Simulation summary

Within HSE06, the (11-20) surface of HfTi2MoN4 (P-3m1) (7.3 Å film) (remark: doubtful: it includes the strain energy of another functional's geometry) is found to have a γ_surf of 2.27 J m-2. The (001) surface plane of Ir2Si (Pnma, orthorhombic) (11.5 Å thin film) was studied in PBEsol, where its γ_surf equals 2.36 J m-2. Within PBEsol, the (010) surface plane of ordered Ga2Se1.5Te1.5 (Cm, monoclinic) (4.0 Å thin film) is found to have a γ_surf of 0.28 J m-2. The (100) surface of Cs3Ag2Cl3Br2 (I4/mmm) (10.2 Å film) was studied in PBEsol, where its γ_surf equals 0.14 J m-2. Within HSE06, the (11-20) surface plane of CaHgBr2 (R-3m, rhombohedral) (18.7 Å thin film) (remark: doubtful: it includes the strain energy of another functional's geometry) is found to have a γ_surf of 0.27 J m-2. Within SevenNet-0 (machine-learned potential), the (11-20) surface plane of Zr4SnPN2 (P-6m2, hexagonal) (6.7 Å thin film) is found to have a γ_surf of 1.37 J m-2. Within optB88-vdW, the (010) surface of ZnO (Pbca) (9.6 Å film) (remark: doubtful: it includes the strain energy of another functional's geometry) is found to have a γ_surf of 1.15 J m-2. The (100) surface plane of CaPtZnAl2 (I4mm, tetragonal) (10.3 Å thin film) was studied in SevenNet-l3i5 (machine-learned potential), where its γ_surf equals 0.95 J m-2. Within PBEsol, the (100) surface plane of LaPt2ZnSi (P4/nmm, tetragonal) (4.2 Å thin film) is found to have a γ_surf of 1.22 J m-2. The (11-20) surface of TiTaZnC (R3m) (4.6 Å film) was studied in SevenNet-0 (machine-learned potential), where its γ_surf equals 2.12 J m-2. The (010) surface of LaScC (Pmmn) (18.3 Å film) was studied in PET-OMat-S (machine-learned potential), where its γ_surf equals 0.58 J m-2. The (100) surface plane of Rh3In (I4/mmm, tetragonal) (3.9 Å thin film) was studied in rev-vdW-DF2 (remark: doubtful: it includes the strain energy of another functional's geometry), where its γ_surf equals 1.92 J m-2. The (10-10) surface plane of AuInBi (P63mc, hexagonal) (7.8 Å thin film) was studied in HSE06 (remark: doubtful: it includes the strain energy of another functional's geometry), where its γ_surf equals 0.36 J m-2. The (110) surface plane of Sc5ZrIn4 (P4/mmm, tetragonal) (9.3 Å thin film) was studied in r2SCAN, where its γ_surf equals 1.11 J m-2. The (10-11) surface plane of ilmenite-type magnesium titanate (16.7 Å thin film) was studied in r2SCAN, where its γ_surf equals 1.52 J m-2. Within r2SCAN+rVV10, the (010) surface plane of ordered Sn0.4Si0.2Ge0.4 (C2/m, monoclinic) (3.8 Å thin film) (remark: doubtful: it includes the strain energy of another functional's geometry) is found to have a γ_surf of 0.61 J m-2. The (11-20) surface plane of Mn3Fe3Co (R3m, rhombohedral) (6.1 Å thin film) was studied in PET-OMat-S (machine-learned potential) (remark: not the ground state), where its γ_surf equals 2.65 J m-2. The (110) surface plane of Sr2PdAg (Fm-3m, cubic) (7.9 Å thin film) was studied in r2SCAN, where its γ_surf equals 0.59 J m-2. In the lab, ZrO2 (monoclinic, P21/c) shows a mean surface energy of 3.4 J/m² (surface enthalpy, anhydrous surface, averaged over facets, calorimetry on nanoparticles). Within r2SCAN, the (110) surface plane of anatase-type zirconia (5.7 Å thin film) is found to have a γ_surf of 1.56 J m-2. The (010) surface plane of IrPTe (Pmn21, orthorhombic) (4.9 Å thin film) was studied in SOGGA, where its γ_surf equals 1.54 J m-2. The (11-20) surface plane of Ru2Ir2CuAl3 (R-3m, rhombohedral) (4.2 Å thin film) was studied in r2SCAN, where its γ_surf equals 2.48 J m-2. The (010) surface plane of SrAg2Te2 (C2/c, monoclinic) (8.8 Å thin film) was studied in r2SCAN, where its γ_surf equals 0.50 J m-2. Within vdW-DF2, the (10-10) surface plane of LuAuIn (P-62m, hexagonal) (20.0 Å thin film) (remark: doubtful: it includes the strain energy of another functional's geometry) is found to have a γ_surf of 0.75 J m-2. The (100) surface of RuRh2Pt (I4/mmm) (9.5 Å film) was studied in PET-OMat-S (machine-learned potential), where its γ_surf equals 2.51 J m-2.